First-principles data

Formula  System  Functional  Remark  Energy of mixing from PbBr2 and CdBr2 as such sheets [meV/atom]
Cd2PbBr6  sheet  r²SCAN  doubtful: the cell and its end members may not have kept one structure  8.517
Pb2CdBr6  2D form  GGA-PBEsol  doubtful: the cell and its end members may not have kept one structure  5.775